We ran DD-PBE0 on HSE06 geometries on a substitutional Sn impurity next to interstitial H (Sn_Ge–H_i) in alpha-germanium (at the measured lattice, charge 0, spin 1/2, about C3v symmetry, nucleus: Ge with 4 Ge at 2.45 to 2.46 Å, 9.14 Å from the atom with the most spin, mean of 3 alike) (remark: this charge is never the stable one; sensitive to the k-mesh; the isotropic part lacks core polarization) and found that its isotropic ⁷³Ge hyperfine constant is -3.28 MHz and its anisotropic ⁷³Ge hyperfine coupling constant b (A∥ = a + 2b) is -0.42 MHz.
We ran DD-PBE0 on HSE06 geometries on a Fe dopant on a Ge site (FeGe) in rutile germanium dioxide (charge -1, spin 5/2, about D2h symmetry, nucleus: Ge with 6 O at 1.84 to 1.93 Å, 2.87 Å from the atom with the most spin, mean of 2 alike) (remark: the isotropic part lacks core polarization) and found that its isotropic ⁷³Ge hyperfine constant is -0.77 MHz and its anisotropic ⁷³Ge hyperfine coupling constant b (A∥ = a + 2b) is -0.12 MHz.